Simulation summary

Task: estimate the r2SCAN meta-GGA result for a Se_O center (site 1 of 2) in chromium difluoride dioxide (P2_1/c, monoclinic) (1 in every 16 substituted) (remark: doubtful: it includes the strain energy of another functional's geometry).
Answer: substitutional energy 2.34 eV

Q: What does r2SCAN meta-GGA give for ZnMoZrHf(110) surface (F-43m, cubic) (t_film = 4.7 Å)?
A: The mean distance to the closest neighbouring atom is 2.673 Å, the geometric slab thickness excluding atomic radii is 2.437 Å and the shortest nearest-neighbor distance is 2.632 Å.

Task: estimate the r2SCAN meta-GGA result for Rh4VMg3(110) surface (P4/mmm, tetragonal) (t_film = 4.3 Å).
Answer: mean distance to the closest neighbouring atom 2.516 Å, geometric slab thickness excluding atomic radii 3.393 Å and shortest nearest-neighbor distance 2.350 Å

Q: What does HSE06 hybrid DFT give for the (11-20) surface of Ce2N2Se (P-3m1) (7.8 Å film)?
A: The theoretical lowest direct band-gap energy E_dir is 2.214 eV.

Q: What does HSE06 hybrid DFT give for dimagnesium tricarbide(100) surface (C2/m, monoclinic) (t_film = 18.6 Å)?
A: The VBM depth below vacuum is 4.37 eV.

Q: What does r2SCAN meta-GGA give for the (110) surface of ZrAu2 (I4/mmm) (7.5 Å film)?
A: The surface energy is 1.20 J m⁻².

Task: estimate the DFT (PBEsol) result for In3B2PAs4 (Imm2).
Answer: bulk modulus K 78 GPa

Task: estimate the AM05 result for Ag3Au2Mg2 (C2/m, monoclinic).
Answer: theoretical band gap Eg 0.00 eV

Task: estimate the HISS result for VAgCs2S4 (Fddd, orthorhombic).
Answer: theoretical lowest direct band-gap energy E_dir 3.022 eV

Q: What does r2SCAN+D3(BJ) give for a sheet of ScIBr (P21/m) (2 layers)?
A: The E_vac − EF is 3.27 eV.

Q: What does DFT-LDA give for an As_Se center (site 3 of 4) in Ga8Te3Se4S (P1, triclinic) (1 in every 8 substituted) (remark: doubtful)?
A: The total spin magnetic moment of the cell is 0.000 μ_B and the maximum local spin moment is 0.000 μ_B.

Q: What does DFT (PBEsol) give for a thin film exposing the (010) face of FeSr2BaO5 (slab thickness of about 12 Å, indexed in the ordered cell, O atoms nearest the surface replaced with S)?
A: The maximum local spin moment is 3.205 μ_B.

Q: What does EAM (force field) give for Fe2CoPt3 (Cmmm) (remark: without LO-TO splitting)?
A: The highest optical phonon frequency at Γ is 238 cm-1.

Task: estimate the HSE06 hybrid DFT result for Pb5SnS3TeSe2 (Cm, monoclinic).
Answer: onset of the high-absorption region (α ≥ 10/μm) 1.689 eV, optical reflectance for 589 nm light 46.65 %, real refractive index (589 nm) 5.057, extinction coefficient κ (λ = 589 nm) 1.108, real refractive index (193 nm) 0.941 and extinction coefficient κ (λ = 193 nm) 1.674

Q: What does r2SCAN+D3(BJ)-ATM give for a neutral H interstitial in SrMg2Rh2 (I4/mmm) (25-atom cell)?
A: The DOS within ~0.4 eV of EF is 0.364 states/eV per atom.

Task: estimate the HISS result for an Au_Pt center (site 1 of 3) in Cu8Ni3Pt5 (C2/m, monoclinic) (1 in every 15 substituted).
Answer: DOS within ~0.4 eV of EF 0.317 states/eV per atom